Computed values

cation-codoped polar orthorhombic HfO2 containing La (6.25% of cation sites) and Nb (6.25% of cation sites), (001) layer, 0% biaxial strain, one quasi-random Hf28La2Nb2O64 structure, lowest polarization-inversion path found with no constraint on the path, 32 formula units by PBEsol (remark: not checked against measurements) => barrier height for polarization switching 38.5 meV per formula unit
wurtzite-type GaN with strontium substituted on 4.17% and tin on 4.17% of the cation sites, 0 GPa, one Ga44Sr2Sn2N48 quasirandom supercell, lowest of the unconstrained ferroelectric switching paths found, 48 formula units by r2SCAN+rVV10 (remark: not checked against measurements) => barrier height for polarization switching 104.0 meV per formula unit
polar orthorhombic (Pca21) ZrO2 with Ga on 6.25% of the cation sites and compensating vacancies on 1.56% of the O sites, (001) layer, -3% biaxial strain, one quasi-random Zr30Ga2O63 structure, lowest polarization-inversion path found with no constraint on the path, 32 formula units by PBEsol (remark: not checked against measurements; the path passes a structure below both polar states) => barrier height for polarization switching 26.8 meV per formula unit
cation-codoped polar orthorhombic HfO2 containing Si (3.12% of cation sites) and Sn (3.12% of cation sites), stress-free, one Hf30SiSnO64 SQS, homogeneous ferroelectric reversal along the tetragonal-mediated path by r2SCAN+rVV10 (remark: not checked against measurements; the tetragonal structure is distorted) => barrier height for polarization switching 46.5 meV per formula unit, energy of the switched state relative to the initial state, with the dopant sites unchanged 3.2 meV per formula unit, ½ΔP on switching, c-axis component 48.9 μC cm⁻²
polar orthorhombic (Pca21) Hf0.5Zr0.5O2 with Sn on 6.25% of the cation sites, (111) layer, -2% biaxial strain, one quasi-random Hf15Zr15Sn2O64 structure, lowest polarization-inversion path found with no constraint on the path, 32 formula units by r2SCAN (remark: not checked against measurements) => barrier height for polarization switching 27.5 meV per formula unit
cation-codoped polar orthorhombic ZrO2 containing Ba (3.12% of cation sites) and Ta (6.25% of cation sites), fully relaxed at zero stress, one Zr29Ta2BaO64 special quasirandom structure, uniform switching path that exchanges the polar and spacer layers by LDA (remark: not checked against measurements) => barrier height for polarization switching 38.1 meV per formula unit, energy of the switched state relative to the initial state, with the dopant sites unchanged 0.7 meV per formula unit, ½ΔP on switching, c-axis component 56.4 μC cm⁻²
wurtzite AlN with In on 16.7% of the cation sites and Y on 16.7% of the cation sites, stress-free, one quasi-random Al32In8Y8N48 cell, lowest unconstrained path found for polarization reversal in 48 formula units by r2SCAN (remark: not checked against measurements) => barrier height for polarization switching 60.7 meV per formula unit
wurtzite-type ZnO with lithium substituted on 8.33% and aluminum on 8.33% of the cation sites, 0 GPa, one Zn40Li4Al4O48 quasirandom supercell, lowest of the unconstrained ferroelectric switching paths found, 48 formula units by r2SCAN+rVV10 (remark: not checked against measurements) => barrier height for polarization switching 48.3 meV per formula unit
w-GaN with 4.17% P on the anion sublattice, free of stress, Ga48P2N46 per cell, easiest unconstrained route found for 180° polarization switching in 48 formula units by PBEsol (remark: not checked against measurements) => barrier height for polarization switching 111.3 meV per formula unit
wurtzite GaN with Ca on 8.33% of the cation sites and Sn on 8.33% of the cation sites, stress-free, one quasi-random Ga40Ca4Sn4N48 cell, lowest unconstrained path found for polarization reversal in 48 formula units by LDA (remark: not checked against measurements) => barrier height for polarization switching 97.8 meV per formula unit
wurtzite Al0.75Sc0.25N with Hf on 2.08% of the cation sites and C on 2.08% of the anion sites, stress-free, one quasi-random Al35Sc12HfCN47 cell, uniform polarization reversal through the layered hexagonal structure by HSE06 on r2SCAN+rVV10 geometries (remark: not checked against measurements) => barrier height for polarization switching 107.4 meV per formula unit
wurtzite AlN with Mg on 8.33% of the cation sites and Hf on 8.33% of the cation sites, (0001) film at +1% biaxial strain, one quasi-random Al40Mg4Hf4N48 cell, uniform polarization reversal through the layered hexagonal structure by LDA (remark: not checked against measurements) => barrier height for polarization switching 223.7 meV per formula unit, energy of the switched state relative to the initial state, with the dopant sites unchanged 2.8 meV per formula unit, ½ΔP on switching, c-axis component 118.8 μC cm⁻²
Hf0.5Zr0.5O2, polar orthorhombic Pca21 structure, O sublattice 1.56% vacant with no charge compensation, (111) layer, 0% biaxial strain, one quasi-random Hf16Zr16O63 structure, lowest polarization-inversion path found with no constraint on the path, 32 formula units by r2SCAN+rVV10 (remark: not checked against measurements; a path that begins at a vacancy wasn't tried) => barrier height for polarization switching 58.9 meV per formula unit
ZrO2 in the polar orthorhombic Pca2_1 phase, (011) film, ε_biax = -3%, homogeneous ferroelectric switching with a tetragonal intermediate structure by r2SCAN+rVV10 (remark: not checked against measurements) => barrier height for polarization switching 31.2 meV per formula unit, ½ΔP on switching, c-axis component 59.6 μC cm⁻², out-of-plane spontaneous polarisation 43.4 μC cm⁻²
wurtzite AlN doped with Hf (6.25% of cation sites), charge-compensated by cation vacancies (2.08% of cation sites), (0001) layer, -1% biaxial strain, one quasi-random Al44Hf3N48 structure, lowest polarization-inversion path found with no constraint on the path, 48 formula units by r2SCAN (remark: not checked against measurements) => barrier height for polarization switching 80.1 meV per formula unit
polar orthorhombic (Pca21) HfO2 with Lu on 6.25% of the cation sites and compensating vacancies on 1.56% of the O sites, (111) film at -2% biaxial strain, one quasi-random Hf30Lu2O63 cell, uniform polarization reversal with oxygen crossing the cation planes, through Pbcm by PBEsol (remark: not checked against measurements) => barrier height for polarization switching 149.9 meV per formula unit, energy of the switched state relative to the initial state, with the dopant sites unchanged 8.3 meV per formula unit, ½ΔP on switching, c-axis component 66.1 μC cm⁻²
polar orthorhombic (Pca21) ZrO2 with Er on 6.25% of the cation sites and compensating vacancies on 1.56% of the O sites, (001) layer under equibiaxial strain of +2%, one Zr30Er2O63 special quasi-random cell, domain-wall-free switching with interchange of spacer and polar sublayers by HSE06 on r2SCAN+rVV10 geometries (remark: not checked against measurements; the path passes a structure below both polar states; probably an upper bound; may be too low, as this method's own top may lie elsewhere) => barrier height for polarization switching 3.4 meV per formula unit
polar orthorhombic (Pca21) Hf0.5Zr0.5O2 with Y on 12.5% of the cation sites and compensating vacancies on 3.12% of the O sites, (111) film, 0% biaxial strain, Hf14Zr14Y4O62 SQS cell, homogeneous polarization switching via Pbcm with O crossing the cation planes by PBEsol (remark: not checked against measurements) => barrier height for polarization switching 167.5 meV per formula unit, energy of the switched state relative to the initial state, with the dopant sites unchanged 19.9 meV per formula unit, ½ΔP on switching, c-axis component 70.6 μC cm⁻²
wurtzite-type GaN with magnesium substituted on 25% and tin on 25% of the cation sites, zero stress, single Ga24Mg12Sn12N48 SQS, homogeneous polarization switching via the nonpolar h-BN-like phase by PBEsol (remark: not checked against measurements) => barrier height for polarization switching 268.9 meV per formula unit, energy of the switched state relative to the initial state, with the dopant sites unchanged 5.6 meV per formula unit, ½ΔP on switching, c-axis component 121.1 μC cm⁻²
cation-codoped polar orthorhombic ZrO2 containing Ba (3.12% of cation sites) and W (3.12% of cation sites), fully relaxed at zero stress, one Zr30BaWO64 special quasirandom structure, uniform switching path that exchanges the polar and spacer layers by PBEsol (remark: not checked against measurements) => barrier height for polarization switching 31.7 meV per formula unit, energy of the switched state relative to the initial state, with the dopant sites unchanged 0.2 meV per formula unit, ½ΔP on switching, c-axis component 52.8 μC cm⁻²
polar orthorhombic (Pca21) Hf0.5Zr0.5O2 with Mg on 3.12% of the cation sites and compensating vacancies on 1.56% of the O sites, (001) layer, +3% biaxial strain, one quasi-random Zr16Hf15MgO63 structure, lowest polarization-inversion path found with no constraint on the path, 32 formula units by r2SCAN+rVV10 (remark: not checked against measurements; the path passes a structure below both polar states; its saddle is one of uniform reversal) => barrier height for polarization switching 7.4 meV per formula unit
Y,H-codoped polar orthorhombic ZrO2 (Pca2₁) with Y on 3.12% of cation sites and H on 1.56% of anion sites, unstressed, one Zr31YO63H SQS, uniform polarization inversion, SA-type oxygen displacement across the cation planes, Pbcm structure on the path by HSE06 on r2SCAN+rVV10 geometries (remark: not checked against measurements) => barrier height for polarization switching 160.9 meV per formula unit
ZrO2 in the polar orthorhombic Pca2_1 structure with N substituted on 1.56% and H on 1.56% of the anion sites, free of stress, Zr32O62NH per cell, coherent 180° polarization switching through the tetragonal (t) phase by r2SCAN (remark: not checked against measurements) => barrier height for polarization switching 38.2 meV per formula unit, energy of the switched state relative to the initial state, with the dopant sites unchanged 2.0 meV per formula unit, ½ΔP on switching, c-axis component 50.3 μC cm⁻²
wurtzite-type GaN with zinc substituted on 4.17% and germanium on 4.17% of the cation sites, zero stress, single Ga44Zn2Ge2N48 SQS, homogeneous polarization switching via the nonpolar h-BN-like phase by r2SCAN+rVV10 (remark: not checked against measurements) => barrier height for polarization switching 480.5 meV per formula unit, energy of the switched state relative to the initial state, with the dopant sites unchanged 0.5 meV per formula unit, ½ΔP on switching, c-axis component 134.3 μC cm⁻²